DFT results

HSE06 gives Al<sub>5</sub>N<sub>2</sub>SbP<sub>2</sub> in Cm, no. 8 a theoretical band gap of 0.00 eV.

PBEsol gives HfZrC in Pmn2<sub>1</sub>, no. 31 a longitudinal acoustic velocity (polycrystalline average) of 5.564 km s⁻¹, a transverse acoustic velocity v<sub>T</sub> in polycrystalline form of 3.091 km s⁻¹ and a Debye temperature (elastic) of 403.8 K.

TASK predicts that Na₂InAsI₆ in R3 has a direction-averaged hole mass m<sub>h</sub> (harmonic mean) of 0.267 m0.

r2SCAN+D4 gives Ga2AsSb in Cm (+3% uniaxial strain along [100], other dimensions held) a strain energy per atom of 8.945 meV/atom and a uniaxial stress (tension positive) of 3.672 GPa.

SOGGA11 gives GaIn4P2As3 in Imm2 (+3% biaxial strain in the (001) plane) (remark: without LO-TO splitting) a top zone-centre optical mode of 299 1/cm.

LDA predicts that Li<sub>2</sub>Mg<sub>2</sub>AsP in P-4m2, no. 115 (superlattice period 1 + 1) has a m<sub>e</sub>* of 0.29 m0.

HSE06 gives HfRuCoGa in F-43m, no. 216 a formation energy per atom of -0.60 eV/atom.

r2SCAN gives cobalt monoboride (CoB) in Pnma, no. 62 (under biaxial strain of -1.6% in the (001) plane) a longest B bond length in the first coordination shell of 2.111 Å and a strain perpendicular to the (001) plane of 1.384 %.

HSE06 gives BaMgAsBr in P4/nmm (+2% biaxial strain in the (110) plane) (remark: without LO-TO splitting) a top zone-centre optical mode of 264 1/cm.

HSE06+D3 predicts that AsCl<sub>2</sub>Br in P1, no. 1 (at 6 GPa) (remark: without LO-TO splitting) has a top zone-centre optical mode of 369 1/cm.

r2SCAN predicts that AlGaSb<sub>2</sub>O<sub>8</sub> in P2, no. 3 (under biaxial strain of +0.5% in the (001) plane) (remark: without LO-TO splitting) has a top zone-centre optical mode of 787 1/cm.

PBEsol predicts that AuSeO3 in P21/m has a density of 8.000 g/cm³, a mean nearest-neighbour (NN) spacing of 1.856 Å, a cell parameter a of 5.809 Å, a length of lattice vector b of 7.029 Å, a c lattice constant of 6.737 Å and a lattice parameter β (conventional cell) of 102.1 °.